## 12-fold supercell of a Σ = 3 (111) boundary in copper (form II) with oxygen occupying interstice 1
LDA (CP2K, unrelaxed, minimal basis, transmission mesh ang: 130) results
specific resistance: 0.2231 fΩ m²

## a Σ19(331) grain boundary in Rh with H in hole 2 and Cl for its roomy atom
LDA (SIESTA, on a learned potential's structure, single-ζ) results
specific resistance: 0.5643 fΩ m²